DFT results

Q: What does HSE06 give for a bromine substitutional on nitrogen (Br_N) in silicon carbodiimide nitride (Aea2, #41) (at the 8b Wyckoff position with 1 C nearest neighbours, average distance 1.21 Å)?
A: The nearest-neighbor Br-C distance (charge state +2) is 1.74 Å, the displacement of Br from the lattice site in charge state +2 is 1.66 Å, the nearest-neighbor Br-Si distance (charge state 0) is 2.17 Å and the displacement of Br from the lattice site in charge state 0 is 0.79 Å.